Simulation summary

Q: What does r²SCAN+D4 give for Ga$_{3}$AlN$_{3}$Sb (Cm, no. 8) ((001) biaxial strain, ε$_{∥}$ = +2.4%, ε$_{⊥}$ = 0)?
A: The computed band-gap energy is 0.0 eV.